DFT (r2SCAN) gives a Ca-for-Ga substitution next to the H interstitial (Ca_Ga–H_i) in wurtzite GaN (q = 0) a 2-atom average QTAIM charge for the higher-valued of 2 kinds of N site 3.3 Å from the defect centre of -1.61 e, a QTAIM charge of a single N atom 3.4 Å away from the defect centre of -1.62 e and a mean Bader charge per atom for 3 Ga atoms lying 3.9 Å from the defect center of 1.61 e. r²SCAN on r²SCAN+rVV10 geometries gives an N atom (bonded to H, C and Si, and to Cu of the surface) of intact adsorbed SiH2(NHtBu)2 on bare Cu(111) (coverage 0.67 per nm²) a N Bader charge (ground state) of -1.50 e, a final-state Bader charge of N, including the core-hole charge of -1.38 e and a ΔN_Bader of the adsorbate (core-hole state minus ground state, overestimates charge transfer) of 0.59. DFT (r2SCAN) predicts that an added nitrogen atom in amorphous Ru72B28 (single periodic cell, energetically preferred site, surrounded by Ru at 1.98, 1.99, 2.02, 2.03, 2.05 Å) (remark: a most stable site has a host atom moved to another place, and a lower one may have been missed; a learned potential made the glass) has a Bader effective charge of N of -1.02 e, an estimated nitrogen partial volume v_N of 5.5 Å³ and a largest shift in a host atom's position (one boron atom) of 4.69 Å. DFT (r2SCAN) gives Al on B's site next to B on N's site in h-BN (space group P63/mmc) (at the measured lattice, charge +2) a QTAIM charge of a single N atom 2.7 Å away from the defect centre of -2.26 e, a QTAIM charge of a single B atom 2.9 Å away from the defect centre of 2.21 e, a QTAIM charge of a single B atom 3.0 Å away from the defect centre of 2.22 e, a QTAIM charge of a single N atom 3.0 Å away from the defect centre of -2.31 e, a QTAIM charge of a single B atom 3.1 Å away from the defect centre of 2.21 e and a QTAIM charge of a single N atom 3.2 Å away from the defect centre of -2.19 e. r²SCAN on r²SCAN+rVV10 geometries gives a surface N atom (bonded to 3 Si; 2.1 Å below the adsorbate-free surface's top heavy atom) beside intact adsorbed acetic acid on clean β-Si3N4(10-10) slab (coverage = 0.76/nm2) (remark: at best metastable, as a reacted form is lower; a bond of the surface opens) a N Bader charge (ground state) of -2.32 e and a final-state Bader charge of N, including the core-hole charge of -1.73 e. r²SCAN on r²SCAN+rVV10 geometries gives an N atom (in C6H18HfN3; bonded to 2 C and Hf) of the adsorbed product of the step Hf(NMe2)3* → Hf(NMe2)2* + NMe2* (earlier: Hf(NMe2)4 dissociates at its bond to NMe2) on clean Ge(100)-p(2×2) with buckled dimers (coverage = 0.78/nm2) (remark: the product may have lower forms) a N Bader charge (ground state) of -1.28 e. r²SCAN on r²SCAN+rVV10 geometries predicts that a surface N atom (bonded to 5 Ti, and to B of the adsorbate; 0.1 Å below the adsorbate-free surface's top heavy atom) beside the adsorbed product of the step BH3 → BH2* + H* on clean TiN(100) (coverage = 0.86/nm2) (remark: the product may have lower forms) has a N Bader charge (ground state) of -2.11 e and a final-state Bader charge of N, including the core-hole charge of -1.71 e. r²SCAN on r²SCAN+rVV10 geometries predicts that an N atom (bonded to 2 C and Hf, and to Ti of the surface) of intact adsorbed HfCp(NMe2)3 on hydroxylated anatase TiO2(001) surface (4.7 terminal OH/nm²) (coverage = 0.78/nm2) (remark: the real surface's full reconstruction is left out; at best metastable, as a reacted form is lower) has a N Bader charge (ground state) of -1.22 e, a final-state Bader charge of N, including the core-hole charge of -1.19 e and a ΔN_Bader of the adsorbate (core-hole state minus ground state, overestimates charge transfer) of 0.21. r²SCAN on r²SCAN+rVV10 geometries predicts that an N atom (in C6H4N3; bonded to 2 N, and to Hf of the surface) of reacted benzotriazole (split into C6H4N3 (on Hf) and H (on O)) on bare monoclinic HfO2(-111) (coverage 0.76 per nm²) (remark: other products may be lower) has a N Bader charge (ground state) of -0.26 e, a final-state Bader charge of N, including the core-hole charge of -0.50 e and a ΔN_Bader of the adsorbate (core-hole state minus ground state, overestimates charge transfer) of 0.20. r²SCAN on r²SCAN+rVV10 geometries gives an N atom (in a molecule with no bond to the surface; bonded to N and C; accepting an H bond from O) of intact adsorbed benzotriazole on (OH + H)/Si(100)-(2×1) (one pair per dimer, all OH on one side of the row) (coverage = 0.85/nm2) (remark: the surface is metastable, as it has a lower form) a N Bader charge (ground state) of -0.63 e. r²SCAN on r²SCAN+rVV10 geometries predicts that an N atom (bonded to H, and to O and Al of the surface; donating an H bond to O) of intact adsorbed NH on bare α-Al2O3(0001) (coverage 0.73 per nm²) has a N Bader charge (ground state) of -0.89 e. r²SCAN on r²SCAN+rVV10 geometries predicts that an N atom (bonded to C and W, and to Ta of the surface) of intact adsorbed W(NtBu)2(NMe2)2 on clean (100) facet of the cubic polymorph of TaN (distorted structure) (coverage = 0.65/nm2) (remark: the thin slab distorts; the surface is metastable, as it has a lower form; at best metastable, as a reacted form is lower; a bond of the surface opens) has a N Bader charge (ground state) of -1.28 e, a final-state Bader charge of N, including the core-hole charge of -1.21 e and a ΔN_Bader of the adsorbate (core-hole state minus ground state, overestimates charge transfer) of 0.84. r²SCAN on r²SCAN+rVV10 geometries gives an N atom (in C6H18N3Ti; bonded to 2 C and Ti, and to Ga of the surface) of the adsorbed product of the step O-H* + Ti(NMe2)4 → O-Ti(NMe2)3* + HNMe2 on hydroxylated β-Ga2O3(010) (5.8 terminal OH/nm², 5.8 bridging OH/nm²) (coverage = 0.73/nm2) (remark: the product may have lower forms) a N Bader charge (ground state) of -1.25 e, a final-state Bader charge of N, including the core-hole charge of -1.20 e and a ΔN_Bader of the adsorbate (core-hole state minus ground state, overestimates charge transfer) of 0.26. r²SCAN on r²SCAN+rVV10 geometries predicts that an N atom (in C2H6NSb; bonded to 2 C and Sb) of the adsorbed product of the step O-H* + O-Sb(NMe2)2* → (O)2Sb(NMe2)* + HNMe2 (earlier: Sb(NMe2)3 binds at O-H and loses NMe2 as HNMe2) on a-SiO2 with OH coverage of 4.1 nm⁻² (coverage = 0.69/nm2) (remark: one small patch, and a learned potential made the glass; the surface is metastable, as it has a lower form; the product may have lower forms; less sure, as electrons probably drifted into a level that the hole pulls down) has a final-state Bader charge of N, including the core-hole charge of -1.20 e and a ΔN_Bader of the adsorbate (core-hole state minus ground state, overestimates charge transfer) of 0.18. r²SCAN on r²SCAN+rVV10 geometries predicts that an N atom (in C6H18N3Sn; bonded to 2 C and Sn) of reacted Sn(NMe2)4 (split into C6H18N3Sn (on Al) and C2H6N (on Al)) on bare Al(111) (coverage 0.91 per nm²) (remark: other products may be lower; the hole is probably overscreened in this small cell; a charge-transfer final state, so the main line may lie higher) has a final-state Bader charge of N, including the core-hole charge of -1.18 e and a ΔN_Bader of the adsorbate (core-hole state minus ground state, overestimates charge transfer) of 0.72. r²SCAN on r²SCAN+rVV10 geometries gives an N atom (in C2CoNO3; bonded to O and Co, and to Ir of the surface) of reacted Co(CO)3(NO) (split into C2CoNO3 (on Ir) and CO (on Ir)) on clean Ir(111) (coverage = 0.98/nm2) (remark: other products may be lower) a N Bader charge (ground state) of 0.10 e, a final-state Bader charge of N, including the core-hole charge of -0.38 e and a ΔN_Bader of the adsorbate (core-hole state minus ground state, overestimates charge transfer) of 1.06. DFT (r2SCAN) predicts that Li on Al's site next to Si on Al's site in wurtzite AlN (space group P63mc) (charge -1) has a QTAIM charge of a single N atom 3.2 Å away from the defect centre of -2.38 e, a QTAIM charge of a single N atom 3.4 Å away from the defect centre of -2.35 e, a mean Bader charge per atom for 2 Al atoms lying 3.4 Å from the defect center of 2.40 e, a mean Bader charge per atom for 2 Al atoms lying 4.0 Å from the defect center of 2.40 e, a mean Bader charge per atom for 2 Al atoms lying 4.1 Å from the defect center of 2.40 e and a QTAIM charge of a single Al atom 4.6 Å away from the defect centre of 2.40 e.